ordered P<sub>2</sub>Se<sub>1.5</sub>S<sub>1.5</sub> (space group No. 4) / rev-vdW-DF2 (remark: doubtful: it relaxed to a cell whose proportions differ from the given one's by over 8%) / enthalpy of formation -0.14 eV/atom
CsRb<sub>3</sub>Ba<sub>4</sub>As<sub>2</sub>Sb<sub>2</sub> (space group No. 107) / PET-OMat-S (machine-learned potential) / enthalpy of formation -0.72 eV/atom
Li8TeSe3O16 (space group P2) / SOGGA (remark: doubtful: it includes the strain energy of another functional's geometry) / enthalpy of formation -1.44 eV/atom
Cd<sub>3</sub>ZnTe<sub>2</sub>Se<sub>2</sub> (space group No. 5) / DFT-PBEsol / enthalpy of formation -0.48 eV/atom
Ge2PtS2Te2 (space group C2/m) / rVV10 / enthalpy of formation -0.30 eV/atom
MgSc<sub>2</sub>Ir (space group No. 123) / hybrid DFT (HSE06) (remark: doubtful: it includes the strain energy of another functional's geometry) / enthalpy of formation -0.67 eV/atom
Ti<sub>2</sub>CrGa<sub>2</sub> (space group No. 127) / MACE-MPA-0 (machine-learned potential) / enthalpy of formation -0.24 eV/atom
Ta3MoSi2 (space group Fmm2) / DFT (r2SCAN) / enthalpy of formation -0.53 eV/atom
Y<sub>4</sub>ScAg<sub>5</sub> (space group No. 123) / hybrid DFT (HSE06) (remark: doubtful: it includes the strain energy of another functional's geometry) / enthalpy of formation -0.34 eV/atom
CaCu<sub>2</sub>O<sub>3</sub> (space group No. 59) / SevenNet-0 (machine-learned potential) / enthalpy of formation -1.39 eV/atom
GaAl<sub>3</sub>AsP<sub>2</sub>Bi (space group No. 8) / hybrid DFT (HSE06) / enthalpy of formation -0.41 eV/atom
Ag<sub>2</sub>CdGeTe<sub>2</sub>S<sub>2</sub> (space group No. 5) / DFT-PBEsol / enthalpy of formation -0.20 eV/atom
ThCd<sub>2</sub> (space group No. 191) / hybrid DFT (HSE06) (remark: doubtful: it includes the strain energy of another functional's geometry) / enthalpy of formation -0.22 eV/atom
Ni<sub>8</sub>Sn<sub>2</sub>Sb (space group No. 71) / PET-OMat-S (machine-learned potential) / enthalpy of formation -0.13 eV/atom
CoAuSn<sub>4</sub> (space group No. 123) / BEEF-vdW (remark: doubtful: it includes the strain energy of another functional's geometry) / enthalpy of formation 0.00 eV/atom
Sr3CaZn4O8 (space group Pm) / DFT-PBEsol / enthalpy of formation -2.19 eV/atom
lithium tetraselenophosphate (Li<sub>3</sub>PSe<sub>4</sub>) (space group No. 121) / PET-OMAD-S (machine-learned potential) / enthalpy of formation -0.75 eV/atom
La<sub>3</sub>In<sub>2</sub>Ga<sub>2</sub> (space group No. 12) / optPBE-vdW (remark: doubtful: it includes the strain energy of another functional's geometry) / enthalpy of formation -0.56 eV/atom
tin monoarsenide (SnAs) (space group No. 107) / DFT (r2SCAN) / enthalpy of formation -0.07 eV/atom
Rb<sub>2</sub>InBiBr<sub>4</sub>Cl<sub>2</sub> (space group No. 1) / hybrid DFT (HSE06) / enthalpy of formation -1.35 eV/atom
VMo3 (space group Fm-3m) / DFT-PBEsol / enthalpy of formation -0.10 eV/atom
Sc<sub>5</sub>BiSe<sub>4</sub> (space group No. 71) / BEEF-vdW (remark: doubtful: it includes the strain energy of another functional's geometry) / enthalpy of formation -1.32 eV/atom
ordered Hf<sub>0.6</sub>Ti<sub>0.4</sub>N (space group No. 139) / hybrid DFT (HSE06) (remark: doubtful: it includes the strain energy of another functional's geometry) / enthalpy of formation -1.76 eV/atom
MgSnPAs (space group No. 9) / DFT-PBEsol / enthalpy of formation -0.28 eV/atom
Au<sub>7</sub>Ag<sub>2</sub> (space group No. 162) / OFR2 (remark: doubtful: it includes the strain energy of another functional's geometry) / enthalpy of formation -0.04 eV/atom
Sc5ZrSb6 (space group C2/m) / DFT (LDA) (remark: doubtful: it includes the strain energy of another functional's geometry) / enthalpy of formation -0.96 eV/atom
La2Ir3Ni (space group R-3m) / SevenNet-l3i5 (machine-learned potential) / enthalpy of formation -0.64 eV/atom
CrMn<sub>2</sub>Si (space group No. 225) / DFT-PBEsol / enthalpy of formation -0.40 eV/atom
BaFeRhP<sub>2</sub> (space group No. 119) / DFT (r2SCAN) / enthalpy of formation -0.92 eV/atom
TiVWFe<sub>9</sub> (space group No. 160) / DFT-PBEsol / enthalpy of formation -0.05 eV/atom
MnIr<sub>3</sub> (space group No. 194) / DFT (r2SCAN) (remark: not the ground state) / enthalpy of formation -0.18 eV/atom
Bi<sub>3</sub>SbSe<sub>4</sub>Cl<sub>4</sub> (space group No. 8) / r²SCAN+D3(BJ) / enthalpy of formation -0.74 eV/atom